DFT results

With r2SCAN, we obtain for an O atom (bonded to 1 In, 1 Ga and 1 Zn; to 1 In, 2 Ga and 1 Zn without the defect; 3.69 Å from the defect) at interstitial H (charge -1; as H on metal; nearest metals Zn at 1.6 Å, In at 1.8 Å, In at 3.4 Å, In at 3.4 Å and Zn at 3.4 Å) in amorphous InGaZnO4 (cooled at 3 K/ps) (remark: such values missed their lab check; a learned potential made the glass; usually not the lowest form at this charge; includes a lasting rearrangement of the glass) a C_Q (e²qQ/h) of ¹⁷O of -2.97 MHz and an EFG asymmetry parameter η of 0.89.

With LAK on r²SCAN geometries, we obtain for an O atom (bonded to 1 In, 1 Ga and 2 Zn; to 1 In, 1 Ga and 1 Zn without the defect; 3.46 Å from the defect) at an O vacancy holding one H (charge +1; as H on metal; the missing O was bonded to 1 In and 2 Ga; nearest metals Ga at 2.1 Å, Ga at 2.4 Å, In at 2.7 Å, Zn at 3.2 Å and Zn at 3.2 Å) in In-Ga-Zn oxide (amorphous, 2:1:2 metal atomic ratio) (remark: such values missed their lab check; a learned potential made the glass) a C_Q (e²qQ/h) of ¹⁷O of 4.36 MHz.

Calculations on an O atom (bonded to 4 Zn; 2.53 Å from the defect) at interstitial H (charge -1; as H on metal; nearest metals Ga at 1.6 Å, Zn at 2.0 Å, Zn at 2.1 Å, Zn at 3.2 Å and Zn at 3.3 Å) in In-Ga-Zn oxide (amorphous, 1:3:6 metal atomic ratio) with HSE06 on r²SCAN geometries (remark: such values missed their lab check; a learned potential made the glass; usually not the lowest form at this charge) yield a C_Q (e²qQ/h) of ¹⁷O of 1.54 MHz.

Calculations on an O atom (bonded to 3 In at 2.01 to 2.14 Å) in In-Ga-Zn oxide (amorphous, 10:1:1 metal atomic ratio) (pristine, quenched model 4) with r²SCAN with semicore states (remark: such values missed their lab check; a learned potential made the glass) yield a C_Q (e²qQ/h) of ¹⁷O of 3.80 MHz.

Calculations on an O atom (bonded to 1 Ga and 2 Zn; 1.71 Å from the defect) at interstitial H (charge +1; as a hydroxyl; nearest metals Zn at 2.3 Å, Ga at 2.5 Å, Zn at 2.5 Å, In at 2.6 Å and Zn at 2.9 Å) in In-Ga-Zn oxide (amorphous, 1:1:4 metal atomic ratio) with LAK on r²SCAN geometries (remark: such values missed their lab check; a learned potential made the glass; includes a lasting rearrangement of the glass) yield a C_Q (e²qQ/h) of ¹⁷O of 3.90 MHz.

Calculations on an O atom (bonded to 4 In at 2.09 to 2.33 Å) in amorphous InGaO_x (In/Ga = 3/1) (pristine, quenched model 2) with r²SCAN with semicore states (remark: such values missed their lab check; a learned potential made the glass) yield a C_Q (e²qQ/h) of ¹⁷O of 3.52 MHz.

With HSE06 on r²SCAN geometries, we obtain for an O atom (bonded to 2 Ga and 1 Zn; to 1 In, 2 Ga and 1 Zn without the defect; 2.79 Å from the defect) at interstitial H (charge -1; as a hydroxyl; nearest metals In at 2.5 Å, Zn at 2.5 Å, In at 2.9 Å, Zn at 3.0 Å and In at 3.2 Å) in In-Ga-Zn oxide (amorphous, 2:2:1 metal atomic ratio) (remark: such values missed their lab check; a learned potential made the glass; metals trap two of the electrons, and in HSE06 such forms are almost never as stable as charge +1; includes a lasting rearrangement of the glass) a C_Q (e²qQ/h) of ¹⁷O of 3.92 MHz.

With HSE06 on r²SCAN geometries, we obtain for an O atom (bonded to 2 In and 1 Ga; 3.78 Å from the defect) at interstitial H (charge -1; as H on metal; nearest metals In at 1.8 Å, Ga at 2.2 Å, Zn at 2.3 Å, In at 3.1 Å and In at 3.3 Å) in In-Ga-Zn oxide (amorphous, 3:1:2 metal atomic ratio) (remark: such values missed their lab check; a learned potential made the glass; usually not the lowest form at this charge) a C_Q (e²qQ/h) of ¹⁷O of 4.89 MHz.